DFT results

compound  system  experiment  functional  remark  mean electronic relative permittivity  long-wavelength refractive index (mean over directions)
sphalerite ZnSe  [111] axis strained uniaxially by -2%  unstrained ZnSe (cubic, F-43m): electronic permittivity = 5.9; unstrained ZnSe (zincblende, F-43m): refractive index = 2.43 (at 1400 nm, 300 K)  PBEsol  doubtful  7.420  2.724